DFT results

A surface Ir atom (bonded to 9 Ir, and to C of the adsorbate; 1.1 Å below the adsorbate-free surface's top heavy atom) beside intact adsorbed Ru(EtCp)2 on Ir(111) slab with a p(2×2) array of O adatoms in threefold fcc positions (¼ monolayer) (surface coverage 0.98 nm⁻²) was studied in r2SCAN+rVV10 (remark: partly dissociated, with a bond stretched by over 18%), where its minimum Ir–Ir bond length equals 2.72 angstrom, its longest Ir–Ir bond equals 2.78 angstrom and its Ir–C bond length to the adsorbate equals 2.10 angstrom.